DFT results

Q: What does r2SCAN give for cadmium-doped zinc blende ZnO, 33.3 at.% on the cation sublattice (stress-free, one quasi-random Zn32Cd16O48 cell) (remark: not checked against measurements)?
A: The lattice constant a is 4.716 Å.

Q: What does HSE06 give for the point defect La_{Ti} in Pb2ZrTiO6 [R3m] (remark: this charge state isn't settled)?
A: The nearest-neighbour distance d_NN of La (neighbour: O), charge +3 is 2.22 Å, the off-center distance of the La dopant, charge state +3 is 0.18 Å, the nearest-neighbour distance d_NN of La (neighbour: O), charge -1 is 2.24 Å and the off-center distance of the La dopant, charge state -1 is 0.07 Å.

Q: What does HSE06 give for the point defect Gd_{C} in diamond (C)?
A: The nearest-neighbour distance d_NN of Gd (neighbour: C), charge +2 is 1.93 Å, the off-center distance of the Gd dopant, charge state +2 is 0.34 Å, the nearest-neighbour distance d_NN of Gd (neighbour: C), charge +1 is 1.91 Å, the off-center distance of the Gd dopant, charge state +1 is 0.31 Å, the nearest-neighbour distance d_NN of Gd (neighbour: C), charge 0 is 1.94 Å and the off-center distance of the Gd dopant, charge state 0 is 0.30 Å.

Task: estimate the r2SCAN result for ZrO2 in the tetragonal P42/nmc structure with Gd replacing 6.25% of the cations, charge-balanced by vacancies on 1.56% of the O sites (clamped to the polar phase's (001) plane at -1% biaxial strain, in its own lowest orientation, one quasi-random Zr30Gd2O63 cell) (remark: the same calculation in r2SCAN+rVV10 missed its lab check).
Answer: energy difference from the polar Pca2_1 film, E − E_film(Pca2_1) 3.3 meV per formula unit

Q: What does r2SCAN+rVV10 give for the tetragonal polymorph of HfO2 (P42/nmc) with cerium replacing 6.25% of the host cations (clamped to the polar phase's (111) plane at 0% biaxial strain, in its own lowest orientation, one quasi-random Hf30Ce2O64 cell)?
A: The mean atomic charge of Ce from Bader analysis is 2.42 e, the mean atomic charge of Hf from Bader analysis is 2.74 e and the mean atomic charge of O from Bader analysis is -1.36 e.

Task: estimate the transition-state theory on ωB97M-V//r2SCAN+rVV10 result for the reaction O-H* + MoO2Cl2 → O-MoO2Cl* + HCl at a full inhibitor layer of butyl(dimethylamino)dimethylsilane (bound by SiMe2(nBu)(NMe2) + H* → SiC6H15* + C2H7N; 2.1 per nm²), less one molecule per cell, on amorphous SiO2 film surface with an areal OH density of 4.1/nm² (1.45 nm² cell, gas at 10 Pa) (remark: not checked against measurements; one patch of a glass that a learned potential made; the slab has a lower form; with estimated vibrations).
Answer: E_a(from adsorbed state, 400 °C) in the Arrhenius rate law 0.69 eV, log10 of the first-order rate constant for reaction of the adsorbed species, in s⁻¹, at 400 °C 6.6, decadic logarithm of the reverse reaction rate constant, k in s⁻¹, at 400 °C 8.3, −k_B d ln k_des/d(1/T) of the gaseous product at 400 °C 0.39 eV, log10 of the desorption rate constant of the gaseous product in s⁻¹ at 400 °C 12.7 and log10 γ (γ = reaction probability per collision) at 400 °C -5.8

Task: estimate the transition-state theory on r2SCAN+rVV10 result for tetrakis(dimethylamido)molybdenum adsorbed on AlN(0001) slab in which three of every four top aluminum atoms carry NH2 and the fourth carries NH3 (1.00 nm² cell) (remark: not checked against measurements; the polar slab has an unscreened field).
Answer: Arrhenius E_des for intact molecular desorption at 250 °C 0.56 eV, log10 A (s⁻¹), molecular desorption, 250 °C 17.4, log10 k_des (k_des in s⁻¹) for desorption of the intact molecule at 150 °C 10.7, log10 k_des (k_des in s⁻¹) for desorption of the intact molecule at 250 °C 12.0 and log10 k_des (k_des in s⁻¹) for desorption of the intact molecule at 350 °C 12.8

Q: What does r2SCAN+rVV10 give for perovskite-phase SrTiO3 with Zr occupying 1 of the Ti sites in 4 formula units ((001) film clamped to the lattice of SrVO3, space group P4) (remark: not checked against measurements; for one orientation of the dopants)?
A: The maximum O displacement from the ideal position is 0.47 Å.

Task: estimate the rev-vdW-DF2 result for CH3Cl adsorbed on the Ni(111) surface.
Answer: ΔE_ZPE,ads 0.02 eV, q_ads (Bader) 0.03 e, ΔΦ upon adsorption (1 adsorbate per 0.85 nm²) -0.94 eV and highest harmonic wavenumber of the adsorbate 3083 cm⁻¹

Q: What does rev-vdW-DF2 give for the reaction MoH2Cp2* → MoHCp2* + H* on Mo(111) (remark: this method missed its lab check; it probably has a faster way to split)?
A: The transition-state energy relative to the adsorbed reactant is 0.07 eV and the transition-state energy relative to the gas-phase reactant is -3.64 eV.

Task: estimate the RPBE//r2SCAN+rVV10 result for the reaction Cu(acac)2* → Cu(acac)2(g) at the added Cu atom (originally bonded to 3 Cu) on Cu(111) + adatom (1.37 nm² cell) (remark: not checked against measurements; crowded by its periodic images).
Answer: desorption energy of the volatile etch product -1.07 eV

Task: estimate the LAK on r2SCAN geometries result for an In atom (bonded to 5 O; to 6 O without the defect; 2.52 Å from the defect) at interstitial H (charge -1; as H on metal; nearest metals In at 2.0 Å, In at 2.0 Å, In at 2.5 Å, In at 3.0 Å and Zn at 3.1 Å) in a-InGaZnO (In:Ga:Zn = 10:1:1) (remark: such values missed their lab check, which had only other elements; a learned potential made the glass; usually not the lowest form at this charge).
Answer: ¹¹⁵In quadrupolar coupling constant C_Q 264 MHz

Task: estimate the r2SCAN on r2SCAN+rVV10 geometries result for a surface O atom (bonded to H and 2 Al, and to Hf of the adsorbate; donating an H bond to O; 1.5 Å below the adsorbate-free surface's top heavy atom) beside intact adsorbed Hf(OMe)4 on amorphous Al2O3 with 7.2 OH per nm² (coverage 0.90 per nm²) (remark: one small patch, and a learned potential made the glass; the surface is metastable, as it has a lower form; partly dissociated, with a bond stretched by over 18%; a bond of the surface opens).
Answer: Bader charge on O in the ground state -1.49 e and final-state partial charge on O from Bader analysis, including the charge of the core hole -0.99 e

Task: estimate the r2SCAN+rVV10 result for the reaction Si-CH3 + NH3 → Si-NH2 + CH4 of one molecule with one Si-CH3 bond in Si30C10O55H30 model of organosilicate glass (SiCOH) with a methyl-to-silicon ratio of 1:3 (at one 1.83 Å bond picked as typical, with the attacked Si bonded to 3 O and 1 C, and the leaving C to 3 H and 1 Si at angles of 108°, 112° and 113° to the bond, with the molecule beside it, before it reacts) (remark: the glass is a bond-switching model).
Answer: atoms-in-molecules (AIM) charge on the Si undergoing attack 3.15 e, Bader charge of the leaving carbon -0.79 e, Bader charge of the molecule-derived N -1.20 e and Bader charge on the transferred H atom 0.40 e

Q: What does LDA give for Hf0.25Zr0.75O2 (Pca2₁) doped with Ce at 6.25% of the cation sublattice (stress-free, one quasi-random Zr23Hf7Ce2O64 cell, uniform polarization reversal through the tetragonal structure) (remark: not checked against measurements)?
A: The ferroelectric switching barrier is 34.4 meV per formula unit, the energy of the polarization-reversed state with respect to the starting state, for a fixed dopant arrangement is 2.5 meV per formula unit and the half the switched polarization along c is 53.6 μC/cm2.

Task: estimate the RPBE//r2SCAN+rVV10 result for the reaction Br(g) → Br(surface) on Ir(111) surface carrying 7.9 adsorbed bromine atoms per nm², with no termination before adsorption (0.76 nm² cell) (remark: r2SCAN+rVV10 missed its lab check).
Answer: integral reaction energy at this coverage, averaged from zero coverage -1.99 eV

Q: What does transition-state theory on RPBE//r2SCAN+rVV10 give for the reaction GeH4(g) → GeH3* + H* (dissociative adsorption; GeH3 goes to the C atom and H to the Si atom) at an atom of a step's edge and a top atom bonded to it (bare Si and bare C) on 4H-SiC(000-1) with bilayer-height steps and H termination away from the reaction site (2.62 nm² cell) (remark: r2SCAN+rVV10 missed its lab check on barriers)?
A: The log10 of the rate in s⁻¹ per unoccupied site for gas-phase reactant at 1 Torr crossing the barrier at 1100 °C is 0.5, the log10 of the rate in s⁻¹ per unoccupied site for gas-phase reactant at 1 Torr crossing the barrier at 1350 °C is 0.9 and the log10 of the rate in s⁻¹ per unoccupied site for gas-phase reactant at 1 Torr crossing the barrier at 1600 °C is 1.3.

Task: estimate the LAK on r2SCAN geometries result for a Zn atom (neighbours O at 1.87, 1.99, 2.00 and 2.02 Å; H at 1.84 Å; nearest metal Zn at 2.82 Å; 1.84 Å from the defect) at an O vacancy holding two H (charge +1; as two H on metals; the missing O was bonded to 2 In, 1 Ga and 1 Zn; nearest metals Ga at 2.1 Å, In at 2.2 Å, Zn at 2.3 Å, In at 2.5 Å and Zn at 3.2 Å) in amorphous InGaZnO4 (remark: a learned potential made the glass; the structure isn't a minimum in HSE06; the isotropic part lacks core polarization; this form is never the stable one in HSE06).
Answer: A_iso(⁶⁷Zn) -54.6 MHz, smallest-magnitude ⁶⁷Zn A-tensor principal component -42.5 MHz, ⁶⁷Zn hyperfine tensor eigenvalue of second-largest magnitude -47.5 MHz and ⁶⁷Zn hyperfine tensor eigenvalue of greatest magnitude -73.8 MHz

Task: estimate the HSE06 result for the N_{i}–H_{i} complex in α-GaN (charge +1, spin 1/2, about C1 symmetry, nucleus: Ga with 4 N at 1.91 to 1.92 Å, 1.91 Å from the atom with the most spin) (remark: the isotropic part lacks core polarization).
Answer: ⁶⁹Ga isotropic hyperfine coupling -67.5 MHz and ⁶⁹Ga anisotropic hyperfine parameter b (A∥ = a + 2b) -1.83 MHz

Q: What does r2SCAN give for F on O's site next to interstitial H in HfZrO4 [Pc] (an ordered alloy, in its lowest form at each charge) (remark: the pair may not be bound; not checked against measurements)?
A: The algebraically smallest eigenvalue of P_ij, the elastic dipole tensor, in the +2 charge state with E_F at the valence-band edge (positive if the crystal expands) is -1.8 eV, the P_2 (principal elastic dipole components ordered P_1 ≤ P_2 ≤ P_3, positive = expansive), q = +2, E_F = E_VBM is 4.9 eV and the largest principal value of the elastic dipole tensor in charge state +2 with the Fermi level at the VBM (positive for lattice expansion) is 7.6 eV.

Q: What does r2SCAN+rVV10 give for the tetragonal polymorph of ZrO2 (P42/nmc) with cerium replacing 6.25% of the host cations (clamped to the polar phase's (111) plane at -1% biaxial strain, in its own lowest orientation, one quasi-random Zr30Ce2O64 cell) (remark: not checked against measurements)?
A: The mean optical dielectric constant is 5.23.

Q: What does ωB97X-D3(BJ) give for gaseous RuClBr⁻ (quartet, anion of: bromochlororuthenium)?
A: The Ru–Cl distance is 2.313 Å, the Ru–Br distance is 2.442 Å and the θ(Br–Ru–Cl) is 179 degrees.

Q: What does scalar-relativistic MP2 give for the Ge–Re pair (neutral atoms, isolated) (lowest electronic state found, relative to the separate atoms) (remark: not checked against measurements; lacks spin-orbit coupling, which matters here; less sure, as one determinant describes the pair poorly)?
A: The E_int at R = 1.3 Å is 45.53 eV and the E_int at R = 1.5 Å is 16.89 eV.

Q: What does PBE0-D3(BJ)//ωB97X-D3(BJ) give for the gas-phase dissociative electron attachment e⁻ + Ru(acac)(cod) → Ru(cod)⁻ + acac (acac: acetylacetonato, cod: 1,5-cyclooctadiene) (remark: not checked against measurements)?
A: The thermodynamic threshold (T = 0 K) is 4.01 eV.